compound & space group & case & method & result \\
\hline
D03 triiron aluminide & - & Ga-on-Al substitution, 1/8 substitution & r²SCAN & substitution energy 0.30 eV \\
CsTlZn$_2$Sb$_2$ & #164 & neutral Zn antisite on the Sb site, 24 atoms/cell & r²SCAN & mean outward shift of the defect site's first shell of neighbours -0.094 Å; largest shift of a host atom 0.354 Å \\